DFT results

| Compound | Functional | Remark | Result |
|---|---|---|---|
| Cu host with Zn solute at T = 750 K | DFT (r2SCAN) | - | free energy of segregation to grain boundaries -0.141 eV; segregation energy at the deepest site -0.183 eV; volume added per dissolved atom 1.91 Å³ |
| R-3 BaSnF6(01-12) on Fm-3m CaO(100), fit 2 | r²SCAN+rVV10 with HSE06 band edges | - | valence offset (film less substrate) -4.89 eV; conduction offset (film less substrate) -2.45 eV |
| Ti₅Si₃(10-10) [P6₃/mcm]/Ba₃MgNb₂O₉(11-20) [P-3m1] interface | r²SCAN+rVV10 with HSE06 band edges | this method failed a lab check: a barrier's change between two metals on one substrate | electron barrier 0.244 eV; hole barrier 4.01 eV |
| Te(10-10) [P3₁21] on top of GaN(100) [F-43m] | r²SCAN+rVV10 with HSE06 band edges | - | valence offset (film less substrate) 1.80 eV; conduction offset (film less substrate) -0.789 eV |